## ZnAl [No. 166]
PBE+D3 results
N(E) within ~0.2 eV of E_F: 0.313 states/eV per atom
mean magnitude of the group velocity on the Fermi surface: 14.46 10⁵ m/s

## (010)-oriented Ti2CN surface [No. 12], d_slab = 7.5 Å
r2SCAN meta-GGA results
N(E) within ~0.2 eV of E_F: 0.349 states/eV per atom

## (11-20)-oriented ordered Ta0.5Nb0.5N surface [No. 187], d_slab = 4.4 Å
DFT (PBE) results
N(E) within ~0.2 eV of E_F: 0.717 states/eV per atom

## (110)-oriented TiTaC surface [No. 74], d_slab = 6.5 Å
DFT (PBE) results
N(E) within ~0.2 eV of E_F: 0.627 states/eV per atom